DD-r²SCAN run on baddeleyite-type HfO2, S_{O}-W_{Hf} pair, most favourable atomic arrangement for each defect charge (remark: not checked against measurements) finished: relaxation volume ΔV_rel of the +1 charge state, Fermi energy at the valence band edge = 9.4 Å³, ΔV_rel (q = +1, EF = EC) = 10.6 Å³
DD-PBE0 on HSE06 geometries run on ordered Hf0.5Zr0.5O2 [Pc], Al_{Hf}-Sc_{Hf} pair, polar orthorhombic phase, Hf and Zr in alternate (001) planes, charge -1, spin 1/2, about C1 symmetry, nucleus: Sc with 7 O at 2.04 to 2.58 Å, part of the defect, 2.58 Å from the atom with the most spin (remark: this charge is never the stable one) finished: integrated spin magnetization in the atom's Voronoi volume = -0.002 electrons
rev-vdW-DF2 on r²SCAN+rVV10 geometries run on a-InGaZnO4, reaction In-O + H2S → In-SH + H-O of one molecule with one In-O bond, at one 2.07 Å bond picked for a low transition state and for a low product, with the attacked In bonded to 5 O, and the leaving O to 1 Zn, 2 Ga and 1 In at angles of 93°, 117° and 129° to the bond (remark: the same calculation in r2SCAN+rVV10 missed its lab check on reaction energies; a learned potential made the glass; other bonds change too; the search is unsure in glasses with a metal; the molecule splits at another bond first; the attacked bond doesn't fully break) finished: energy of the product minus that of the free molecule plus the empty glass = -0.05 eV
HSE06 ΔSCF run on SiO2/Si(001) under 1.5% biaxial compressive strain, O atom (bonded to 2 Si at 1.65 to 1.66 Å with an angle of 137°; 2.9 Å from the defect's centre; 0.4 Å into the Si from the interface) at a Si vacancy (charge +1; spin moment 1 μB; 2.1 Å into the Si from the interface) in a stack (remark: atoms' shifts narrowly missed their lab check; one small model of the interface; the mean of any spin-split line) finished: O 1s core-level shift (CLS) referenced to the same atom in the defect-free cell = 0.33 eV
r²SCAN+rVV10 run on C2H4 adsorbed on bare wurtzite ZnO(10-10), coverage 0.75 per nm², intact finished: binding energy to the surface (negative if bound) = -0.86 eV
DFT (r2SCAN) run on amorphous indium gallium zinc oxide with an atomic ratio of In:Ga:Zn = 2:3:1, O atom (bonded to 1 In and 2 Ga; 3.40 Å from the defect) at interstitial H (charge -1; as H on metal; nearest metals Ga at 1.7 Å, Zn at 1.8 Å, Ga at 2.7 Å, Ga at 3.1 Å and In at 3.2 Å) (remark: such values missed their lab check; a learned potential made the glass; usually not the lowest form at this charge) finished: ¹⁷O QCC (C_Q) = 5.88 MHz, asymmetry ηQ of the quadrupole coupling tensor = 0.45
HISS run on Cl on O's site in amorphous Ga-Zn oxide (Ga:Zn = 1:2) (remark: a learned potential made the glass; not checked against measurements) finished: standard deviation over sites of the Fermi level, counted upwards from the conduction band minimum, at which the ion takes two electrons and parts into a neutral O vacancy and a distant ion (charge +1) = 0.23 eV
DFT (r2SCAN) run on hydrogen interstitial near the interface between orthorhombic HfO2(100) and amorphous SiO2, depth of 0.9 Å in amorphous SiO2 from interface 1, 1 O neighbor(s) in charge state +1, 1 Si neighbor(s) in charge state -1 (remark: one site in one model; the H stays a proton, with its electrons on the stack's own atoms; the same calculation in HSE06 missed its lab check) finished: effective correlation energy U_eff at charge state 0 = -3.61 eV
DFT-PBEsol run on rutile-type TiO2 with 1 La and 1 V substituted on the Ti sublattice per 16-formula-unit cell, space group P1, lowest-energy configuration sampled, fully relaxed at zero pressure, a ≤ b in the parent rutile frame (remark: the same calculation in PBEsol on the r2SCAN+rVV10 structure missed its lab check; the rutile cell is partly reconstructed; the rutile cell can't hold a distortion that may lower it) finished: ε∞,aa = 6.70, high-frequency dielectric constant along b = 6.72, optical permittivity ε∞ along c = 8.07
DFT (r2SCAN) run on amorphous oxide of Ga and Zn in the atomic ratio 5:1, Ga atom (bonded to 5 O; 3.86 Å from the defect) at interstitial H (charge -1; as H on metal; nearest metals Ga at 1.6 Å, Zn at 2.0 Å, Ga at 3.1 Å, Zn at 3.1 Å and Zn at 3.2 Å) (remark: not checked against measurements; a learned potential made the glass; usually not the lowest form at this charge; includes a lasting rearrangement of the glass; without the cell's charged background, about 0.2 eV higher per unit of positive charge; with the core hole its sign may differ) finished: initial-state Ga 1s binding energy relative to the average for gallium in the defect-free film = 0.03 eV, initial-state Ga 1s core-level shift (CLS) from the same atom's binding energy in the pristine structure = -0.06 eV
ωB97M-V//r²SCAN+rVV10 with a CCSD(T) cluster correction run on Ge(111) with one Br on each top Ge atom, etch step (*Ge)3GeBr + H2O(g) + H2O(g) → (*Ge)3Ge(OH) + HBr(g) + H2O(g) (H2O replacing Br, with a second H2O as the proton's relay), 1.25 nm² slab cell (remark: r2SCAN+rVV10 missed its lab check on barriers; a higher saddle may lie on the way) finished: activation energy from the adsorbed state = 1.53 eV, transition-state energy relative to the separated reactants = 1.05 eV, ETS − E_products(ads) = 0.94 eV
DFT (r2SCAN) run on amorphous indium gallium zinc oxide with an atomic ratio of In:Ga:Zn = 2:1:2, Ga atom (neighbours O at 1.81, 1.84 and 1.93 Å; H at 1.60 Å; nearest metal Ga at 3.05 Å; 1.6 Å from the defect) at an O vacancy holding two H (charge +2; as one H on metal and a hydroxyl; the missing O was bonded to 1 In, 1 Ga and 1 Zn; nearest metals Ga at 1.7 Å, In at 2.3 Å, Zn at 2.4 Å, In at 3.3 Å and Zn at 3.4 Å) (remark: such values missed their lab check; a learned potential made the glass) finished: ⁷¹Ga QCC (C_Q) = 23.2 MHz, asymmetry ηQ of the quadrupole coupling tensor = 0.79
r²SCAN on r²SCAN+rVV10 geometries run on a-WO3, reaction W-O + NH3 → W-NH2 + H-O of one molecule with one W-O bond, for one representative 1.93 Å W–O bond, attacked W coordinated by 6 O, leaving O by 2 W, W–O–W angle 109° (remark: barely checked against measurements; a learned potential made the glass; its cells are open ones, with large voids; probably about 0.2 eV too low, to judge by coupled cluster on molecules; the search is unsure in glasses with a metal; the attacked bond doesn't fully break) finished: transition-state energy relative to the gas-phase molecule and pristine glass = 0.82 eV, reaction barrier measured from the molecule's most stable state beside the bond = 1.41 eV
HSE06 ΔSCF run on a-HfO2/a-In3GaZn2O8 stack, In atom (bonded to 6 O at 2.03 to 2.36 Å; bonded to the added O; 0.9 Å into the amorphous In3GaZn2O8 from the interface) at interstitial O (charge -2; 0.7 Å into the amorphous HfO2 from the interface) in a stack (remark: atoms' shifts narrowly missed their lab check; one small model of the interface; includes a wider rearrangement of the stack) finished: In 3d core-level shift (CLS) referenced to the same atom in the defect-free cell = -0.93 eV
r²SCAN-D4/SMD//B3LYP-D4 run on Si–N bond cleavage by aqueous H2PO4⁻ in the silicon nitride cluster model Si(NH2)2F-NHSiH3, associative attack at 1 molar etchant, with 3 more water molecules included explicitly (remark: this method missed its lab check; the change with temperature is unreliable; probably overstates the barrier, as another protonated group would leave first; rough, as its top isn't a saddle; B3LYP-D4 and ωB97M-V disagree, so the saddle may be misplaced; ωB97M-V's Si-N barriers are far below those from measured etch rates) finished: decadic logarithm of the Eyring–Polanyi rate per bond in s⁻¹ at 80 °C with etchant at 1 mol dm⁻³ = 4.2, decadic logarithm of the Eyring–Polanyi rate per bond in s⁻¹ at 160 °C with etchant at 1 mol dm⁻³ = 6.0
DFT (r2SCAN) run on amorphous oxide of Ga and Zn in the atomic ratio 2:1, O atom (bonded to 2 Ga and 1 Zn at 1.87 to 2.00 Å), quenched structure 8, no defects (remark: such values missed their lab check; a learned potential made the glass) finished: ¹⁷O QCC (C_Q) = 2.73 MHz, asymmetry ηQ of the quadrupole coupling tensor = 0.63